Calculated properties

With r2SCAN+rVV10, we obtain for the reaction O-SiMe(OMe)2* + O3 → O-Si(OMe)2(OOOMe)* (oxidant's insertion; following O-H* + SiMe(OMe)3 → O-SiMe(OMe)2* + MeOH; the grafted Si is bonded to one O of the surface) on α-cristobalite SiO2(101) with 4.9 single silanols per nm² (1.63 nm² cell) (remark: other bonds change too) a zero-point energy correction to the activation energy from the adsorbed state of -0.02 eV, a ZPE contribution to the saddle-point energy relative to the separated reactants of 0.01 eV and a zero-point correction to ΔE_rxn, from the separated reactants to the product of 0.16 eV.
Calculations on SiH3SiH2/Si-terminated NbSi2(10-12) with an F precoverage of 16.3 nm⁻² (surface cell area 1.53 nm²) with rev-vdW-DF2 (remark: the surface itself rearranges; an adsorbed state may be short-lived; the layer has a lower arrangement that the search missed; may include a further rebuilding of the surface) yield a shortest adsorbate-surface Si-Si bond length of 2.40 Å, a Si-H bond length of the adsorbed species of 1.49 Å and a r(Si–Si) within the adsorbate of 2.36 Å.
With RPBE, we obtain for H diffusion along the Rh Σ5(001) twist GB (fcc) (remark: the same calculation in r2SCAN missed its lab check) an Arrhenius activation energy for diffusion along [310], including any point-defect formation term of 0.23 eV, an Arrhenius activation energy for diffusion along [-130], including any point-defect formation term of 0.23 eV, an activation energy in the easiest direction minus the bulk value of -0.14 eV and a Qgb,min − Q_bulk + E_seg of -0.37 eV.
Calculations on one Ca atom on free-standing monolayer h-BN with a four-atom hole (one N and its three neighbours) whose 6 rim atoms each carry one H with r2SCAN+rVV10 (remark: this method missed its lab check) yield an adsorption energy at the most stable site, relative to the isolated atom (positive = bound) of 0.33 eV, an energy at the penetration transition state, referenced to the free atom of 0.79 eV, an adsorption energy at the most stable site relative to bulk Ca, negative if more stable than the bulk of 1.91 eV, a saddle-point energy for Ca permeation through the sheet, relative to bulk Ca of 3.02 eV, an energy at the most stable site relative to an adatom on the pristine sheet of -0.13 eV and an energy of the penetration transition state referenced to the adatom on the pristine sheet of 0.98 eV.
With r2SCAN+rVV10, we obtain for ferroelectric orthorhombic (Pca2_1) Hf0.5Zr0.5O2(111) sandwiched between short-circuited Pt(111) electrodes (6 cation planes thick, ordered alloy, fcc Pt strained to fit the film, abrupt single-domain model, polarization counted from cubic fluorite, with 1 O added for each outermost cation at its top interface, polarized toward the top interface, at the interface that the polarization points away from) (remark: not checked against measurements; an electrode reconstructed) a film–electrode spacing, measured from the outermost cations to the first electrode plane of 3.01 Å, a Δz_buckling (first electrode layer) of 0.20 Å, an area-normalized Bader charge of the adjacent half-electrode of 0.46 e/nm², an average atoms-in-molecules (AIM) charge q(O) of the film's outermost oxygen of -1.19 e and a max. height of film O above the film's terminating cation layer of 1.10 Å.
Calculations on an O atom (bonded to 1 In and 3 Zn; 2.87 Å from the defect) at an O vacancy with one H 2.6 Å away (charge +1; as H on metal; the missing O was bonded to 1 In and 3 Zn; the metals nearest to the vacant site are Zn at 2.4 Å, Zn at 2.6 Å, Zn at 2.7 Å, In at 2.9 Å and Zn at 3.1 Å) in amorphous indium zinc oxide with an atomic In:Zn ratio of 1:5 with HSE06 on r2SCAN geometries (remark: such values missed their lab check; a learned potential made the glass; includes a lasting rearrangement of the glass; the sign means little, as η is near 1) yield a ¹⁷O quadrupole coupling C_Q (eQV_zz/h) of -2.16 MHz.
Calculations on an O vacancy in the near-interface region of amorphous Al2O3 on a single WSe2 layer (2.1 Å into the amorphous Al2O3 from interface 1, total charge +1, reaction: H in the O vacancy → the vacancy + H on a nearby anion) with HSE06+D3(BJ) (remark: one path at one site in one model; may include a change elsewhere in the stack; not checked against measurements) yield an Ea,rev of 0.06 eV.
Calculations on an O atom (bonded to 2 Si at 1.61 Å with an angle of 128°; 2.3 Å from the defect's centre; 0.1 Å into the amorphous SiO2 from the interface) at a regular Si-Si bond with added Cl (charge 0; spin moment 1 μB; 1.0 Å into the Si from the interface) in a stack of atomistic model 2 of SiO2 on the (001) surface of silicon with PBEsol ΔSCF on HSE06 geometries (remark: atoms' shifts narrowly missed their lab check; one small model of the interface; the mean of any spin-split line; the named bond stays whole, and another breaks) yield a ΔBE(O 1s) vs. the interior mean of defect-free amorphous SiO2 of -0.69 eV.
Calculations on the elementary step CH2CC* → CH2* + C2* on Ti5Si3(0001) with mixed Si/Ti termination with RPBE//rev-vdW-DF2 (remark: the program warned about an electronic state) yield an activation energy from the adsorbed reactant of 1.09 eV.
With TASK on r2SCAN geometries, we obtain for Hg-doped InSb (F-43m, 4.5×10²⁰ cm⁻³, 3.12% of In sites substituted) (periodic impurity array (q = 0), undoped r2SCAN+rVV10 latt. params., w/o SOC) (remark: not checked against measurements) a Fermi energy below the valence band edge for jellium doping of the pure host to the same hole density of 0.210 eV.
With B2GP-PLYP-D3(BJ)//ωB97X-D3(BJ), we obtain for gaseous YEt2(OH) (name: diethyl(hydroxo)yttrium) (remark: not checked against measurements) a vertical IE of 7.66 eV, an adiabatic ionisation energy to the rearranged cation of 6.97 eV, an AEA (anion rearranges) of 0.45 eV and an anion vertical detachment energy (after anion rearrangement) of 0.76 eV.
With r2SCAN+rVV10, we obtain for V_O with NH added near the interface between amorphous Al2O3 and monolayer MoS2 (distance from interface 1 into the amorphous Al2O3: 1.5 Å) (remark: one site in one model; one charge is only metastable; the glass itself may hold the carrier; the same calculation in HSE06 missed its lab check) a defect level (+1/0) above the valence band edge of monolayer MoS2 of -0.12 eV.
Calculations on MoSe2 (2H polytype, P63/mmc) containing 3.2×10²⁰ I atoms per cm³ on 1% of its Se lattice sites (non-SOC calculation, bulk layered phase, ordered array of charge-neutral dopants, undoped lattice constants from r2SCAN+rVV10) with r2SCAN on r2SCAN+rVV10 geometries (remark: the same calculation in HSE06 missed its lab check; the sampled k-points may miss some valleys) yield an optical effective mass of the undoped host with the same number of electrons added in a jellium background of 0.636 mₑ and an unscreened plasma frequency of the undoped host with the same number of electrons in a jellium background of 0.837 eV.
With CCSD(T)//ωB97X-D3(BJ), we obtain for the gas-phase dissociative ionization e⁻ + NiCl2(SMe2) → NiCl2⁺ + Me2S + 2 e⁻ (remark: not checked against measurements; a ground state's spin is unsure) a thermochemical threshold Eth(0 K) of 12.69 eV.
With DFT-r2SCAN, we obtain for As_B-V_B in cubic BAs (global-minimum configuration found for each charge state) (remark: not checked against measurements) a relaxation volume in charge state 0 of 13.4 Å3, a minimum dE_f/dε over defect orientations for biaxial tensile strain in the (001) plane, charge state 0 of -212 meV/%, a largest (most positive or least negative) strain derivative of the formation energy among defect orientations, (001) biaxial tension, q = 0 of -119 meV/%, a strain derivative of the defect formation energy for uniaxial stress along [110] (tensile strain positive), charge state 0, minimum over defect orientations of -129 meV/% and a strain sensitivity of the defect formation energy under [110] uniaxial tensile stress, signed maximum over orientations (q = 0) of -25 meV/%.
With HSE06 band edges on the r2SCAN+rVV10 line-up, we obtain for the W/o-ZrO2/W stack in short circuit ((001)-oriented Pca2_1 film, (110)-oriented metal) (N = 8 cation planes, bcc W electrodes strained to the film lattice, abrupt monodomain model, P from the cubic (Fm-3m) fluorite reference, top interface modified by −1/2 O and +1/2 F per outermost cation, P toward the top interface) (remark: this method missed its lab check) an electron SBH at the interface on the tail side of the polarization vector of 1.98 eV, an electron injection barrier at the electrode to which the polarization points of 1.95 eV, a p-type Schottky barrier with polarisation pointing away from the interface of 3.56 eV and a Schottky barrier for holes ΦBp (P toward the contact) of 3.60 eV.
With PBEsol on HSE06 geometries, we obtain for C_O-Nb_Zr in m-ZrO2 (charge 0, spin 1/2, on the O site with 4 Zr at a mean 2.21 Å, about C1 symmetry, nucleus: Zr with 6 O at 2.04 to 2.29 Å and 1 C at 2.38 Å, 2.38 Å from the atom with the most spin) (remark: hardly checked against measurements for such a metal; this charge is never the stable one; the isotropic part is numerically unsure by about 3 MHz; the isotropic part lacks core polarization) an isotropic ⁹¹Zr HFCC of -38.1 MHz.
Calculations on a surface F atom (bonded to 2 Al; 0.3 Å below the adsorbate-free surface's top heavy atom; one of 2 alike) beside reacted CF2 (split into C (on Al and N) and 2 × F (on Al)) on AlN(0001) with 75% F coverage relative to the top-layer Al sites (θ = 1.00 nm⁻²) with r2SCAN on r2SCAN+rVV10 geometries (remark: the slab has an unscreened polarization field; other products may be lower) yield a Q_Bader of F (ground state) of -0.88 e, a final-state Bader charge of F, including the core-hole charge of -0.06 e and a difference between the highest and lowest initial-state F 1s shifts of like atoms of 0.27 eV.
With RPBE, we obtain for Nb (Im-3m) (in shear on (110) along [1-10], other stresses relaxed) a true shear stress τ at γ = 1.4% of 0.78 GPa and a true shear stress τ at γ = 3.5% of 1.85 GPa.
With RPBE//rev-vdW-DF2, we obtain for the bond-breaking step MoO2F2* → MoO2F* + fluorine adatom on molybdenum (110) with a preadsorbed CH3 density of 7.1 nm⁻² (surface cell area 1.12 nm²) (remark: the barrier may be too high, as the path starts above the reactants' lowest state; the saddle has no imaginary mode on a rigid slab) an activation energy from the adsorbed reactant of 1.06 eV, a transition-state energy relative to the gas-phase reactant of 0.27 eV and a ΔΔE_TS (covered − clean, each vs. gas phase) of 2.30 eV.
With optB88-vdW//rev-vdW-DF2, we obtain for the reaction Ni(EtCp)2(g) + 3 AlH3(N(CH3)3)(g) → NiAl3(s) + 2 EtCpH(g) + 3 N(CH3)3(g) + 7/2 H2(g) (EtCpH: 1-ethylcyclopentadiene) (remark: this method missed its lab check, putting depositions too far uphill) a reaction energy without zero-point or thermal corrections of -1.94 eV, a ΔG at 200 °C with each gas at 1 bar of -4.59 eV, a ΔG at 300 °C with each gas at 1 bar of -5.13 eV and a ΔG at 400 °C with each gas at 1 bar of -5.68 eV.
Calculations on an O atom (bonded to 2 Hf at 2.10 to 2.11 Å and 2 Mo at 2.12 to 2.18 Å; 2.6 Å from the defect's centre; 1.7 Å into the monoclinic HfO2(010) from the electrode's outer plane) at interstitial O (1.5 Å outside the electrode's outer plane) in a stack of Mo(110)/monoclinic HfO2(010)/Mo(110) with an excess of 5.6 O atoms nm⁻² with PBEsol ΔSCF on r2SCAN geometries (remark: atoms' shifts narrowly missed their lab check; one small model of the interface) yield a ΔBE (O 1s, same atom, with defect minus without) of -0.14 eV, an O 1s binding-energy shift excluding final-state screening, vs. the same atom with no defect of -0.19 eV and a contribution of final-state screening to the oxygen 1s XPS shift compared with the same atom without the defect of 0.05 eV.
Calculations on an O atom (bonded to 1 O at 1.46 Å and 2 Hf at 2.25 to 2.26 Å; 0.0 Å from the defect's centre; 1.5 Å into the amorphous HfO2 from the interface) at an O dangling bond (backed by three Hf) (charge +1; 1.5 Å into the amorphous HfO2 from the interface) in a stack of amorphous HfO2 on monolayer MoS2 with PBEsol ΔSCF on HSE06+D3(BJ) geometries (remark: atoms' shifts narrowly missed their lab check; one small model of the interface; the defect has rebonded away from its first site) yield a ΔBE(O 1s) vs. the interior mean of defect-free amorphous HfO2 of 2.26 eV, an initial-state component of the O 1s binding-energy shift, referenced to the average peak position inside the pristine a-HfO2 of 2.60 eV and a final-state shift ΔEFS(O 1s) vs. the mean line inside a-HfO2 without the defect of -0.34 eV.
With RPBE//rev-vdW-DF2, we obtain for the reaction Ru(chd)(CO)* → Ru(chd)* + CO* on Ru/Si-terminated CsCl-type RuSi(110) precovered with 14.4 Si per nm² (0.97 nm² cell, chd: 1,3-cyclohexadiene) (remark: the surface itself rearranges; the saddle has no imaginary mode on a rigid slab) an activation energy from the adsorbed reactant of 1.39 eV.